{"compound": "gas-phase reaction CH3C(O)OH + cyclo[OSiH2OSiH2] → CH3C(O)OSiH2OSiH2OH", "system": "second reactant: a molecular model of a siloxane ring of two Si; surface modeled: silica", "method": "CCSD(T)//ωB97X-D3(BJ)", "remark": "not checked against measurements", "singlet TS enthalpy relative to isolated reactants (T = 298 K) [kJ mol⁻¹]": -26.7}
{"compound": "gas-phase reaction Al(CH3CH(CH2)CH3)2I → AlH(CH3CH(CH2)CH3)I + CH3C(CH2)CH3", "method": "r2SCAN+rVV10//PBE0-D3(BJ)", "remark": "the same calculation in ωB97M-V missed its lab check on main-group barriers; the saddle lies below the separated products", "single-step activation enthalpy at 298 K [kJ mol⁻¹]": 87.6}